Calculations on BaCu4F12 (Im-3m, #229) with r2SCAN yield a log moment slope with log volume of 0.18 and a hydrostatic bulk modulus of 96.4 GPa.

With r2SCAN, we obtain for MgPt2Zn2Zr (P-3m1, #164) an interband ε2 (0.5 eV) of 78, an interband ε2 (0.75 eV) of 41, an interband ε2 (1 eV) of 24, an interband ε2 (1.25 eV) of 21, an interband ε2 (1.5 eV) of 18 and an interband ε2 (2 eV) of 17.

Calculations on Ac2FeO6Zn (C2/m, #12) with r²SCAN+U yield a mean Bader charge (Zn) of 1.41 e, a mean Bader charge (Fe) of 1.92 e, a mean Bader charge (Ac) of 2.29 e and a mean Bader charge (O) of -1.32 e.

With r2SCAN, we obtain for Ca3GaMg (Cmcm, #63) a plasma frequency of 3.28 eV, a rms Fermi velocity of 4.45 ×10⁵ m/s, a resistivity times mean free path of 21.6 ×10⁻¹⁶ Ω m², a lowest plasma frequency of 3.17 eV, a highest plasma frequency of 3.48 eV and a resistivity times mean free path along best axis of 20.8 ×10⁻¹⁶ Ω m².

With r2SCAN, we obtain for La2Ru (Pnma, #62) a formation energy of -0.32 eV/atom.

With r²SCAN+rVV10, we obtain for CsGeRbSe3 (C2/m, #12) a hole mass (along b) of 1.4 m_e, a hole mass (at 2° from the normal to the ab plane) of 2.5 m_e and a hole mass (at 2° from a) of 4.9 m_e.

With r2SCAN, we obtain for Au5InLa6 (Immm, #71) a permittivity at 633 nm (ε1) of -6.5 and a permittivity at 633 nm (ε2) of 17.

With r2SCAN, we obtain for GaInRhS4 (Imma, #74) a bulk modulus of 79 GPa.

Calculations on BiO6Os2 (C2/c, #15) with r2SCAN yield a formation energy of -1.19 eV/atom.

With r2SCAN, we obtain for La5Ru2Sn (I4/mcm, #140) a unscreened plasma energy of free electrons of 2.26 eV, a least unscreened plasma energy over polarisations of 2.02 eV, a lowest plasmon of 11.41 eV, a plasmonic quality −ε1/ε2 at 633 nm of 0.01, a sunlight absorbed by an opaque piece of 41 % and a daylight through a 10 nm film of 19 %.

With r²SCAN+rVV10, we obtain for Cl8Li3MgTl3 (R-3m, #166) a hole mass (in the ab plane) of 2.8 m_e and a hole mass (along c) of 0.35 m_e.

Calculations on AcAg2BS4 (I222) with r2SCAN yield a hole mass (along b) of 0.39 m_e, a hole mass (along a) of 0.44 m_e and a hole mass (along c) of 0.73 m_e.